[DFT-r2SCAN] Zr4MoPd3 (P4/mmm): states at the Fermi level per eV per atom of its element (Zr 4d) = 1.12, states at the Fermi level per eV per atom of its element (Mo 4d) = 1.13, states at the Fermi level per eV per atom of its element (Pd 4d) = 0.31
[DFT-r2SCAN] LaMgZnIn2 (I-4m2): states at the Fermi level per eV per atom of its element (La 5d) = 0.59, states at the Fermi level per eV per atom of its element (La 4f) = 0.066, states at the Fermi level per eV per atom of its element (Zn 3d) = 0.006, states at the Fermi level per eV per atom of its element (In 5s) = 0.016, states at the Fermi level per eV per atom of its element (In 5p) = 0.28
[DFT-r2SCAN] YVFe2 (P4/mmm): states at the Fermi level per eV per atom of its element (Y 4d) = 0.80, states at the Fermi level per eV per atom of its element (V 3d) = 0.64, states at the Fermi level per eV per atom of its element (Fe 3d) = 1.53
[DFT-r2SCAN] Y6CoRh5 (Cmmm): states at the Fermi level per eV per atom of its element (Y 4d) = 0.24, states at the Fermi level per eV per atom of its element (Co 3d) = 0.12, states at the Fermi level per eV per atom of its element (Rh 4d) = 0.30
[DFT-r2SCAN] Pd8GeBi2 (Immm): states at the Fermi level per eV per atom of its element (Pd 4d) = 0.29, states at the Fermi level per eV per atom of its element (Ge 4s) = 0.068, states at the Fermi level per eV per atom of its element (Ge 4p) = 0.30, states at the Fermi level per eV per atom of its element (Bi 6s) = 0.073, states at the Fermi level per eV per atom of its element (Bi 6p) = 0.52
[DFT-r2SCAN] La3Mg2Pd3In (Amm2): states at the Fermi level per eV per atom of its element (La 5d) = 0.95, states at the Fermi level per eV per atom of its element (La 4f) = 0.12, states at the Fermi level per eV per atom of its element (Pd 4d) = 0.14, states at the Fermi level per eV per atom of its element (In 5s) = 0.050, states at the Fermi level per eV per atom of its element (In 5p) = 0.93
[DFT-r2SCAN] HfPd5Pt6 (P2/m): states at the Fermi level per eV per atom of its element (Hf 5d) = 0.18, states at the Fermi level per eV per atom of its element (Pd 4d) = 1.10, states at the Fermi level per eV per atom of its element (Pt 5d) = 1.21
[DFT-r2SCAN] Fe3CoRh12 (P4/mmm): states at the Fermi level per eV per atom of its element (Fe 3d) = 0.43, states at the Fermi level per eV per atom of its element (Co 3d) = 0.64, states at the Fermi level per eV per atom of its element (Rh 4d) = 0.78
[DFT-r2SCAN] SrMgRh (P4/nmm): states at the Fermi level per eV per atom of its element (Sr 4d) = 0.60, states at the Fermi level per eV per atom of its element (Rh 4d) = 0.47
[DFT-r2SCAN] CePt2Ge2 (P4/nmm): states at the Fermi level per eV per atom of its element (Ce 5d) = 0.61, states at the Fermi level per eV per atom of its element (Ce 4f) = 0.72, states at the Fermi level per eV per atom of its element (Pt 5d) = 0.33, states at the Fermi level per eV per atom of its element (Ge 4s) = 0.056, states at the Fermi level per eV per atom of its element (Ge 4p) = 0.35
[DFT-r2SCAN] Ca2Ni4SnSb3 (P-4m2): states at the Fermi level per eV per atom of its element (Ca 3d) = 0.29, states at the Fermi level per eV per atom of its element (Ni 3d) = 0.60, states at the Fermi level per eV per atom of its element (Sn 5s) = 0.10, states at the Fermi level per eV per atom of its element (Sn 5p) = 0.28, states at the Fermi level per eV per atom of its element (Sb 5s) = 0.046, states at the Fermi level per eV per atom of its element (Sb 5p) = 0.38
[DFT-r2SCAN] Pd2Cu2Au5 (P-1): states at the Fermi level per eV per atom of its element (Pd 4d) = 0.31, states at the Fermi level per eV per atom of its element (Cu 3d) = 0.086, states at the Fermi level per eV per atom of its element (Au 5d) = 0.090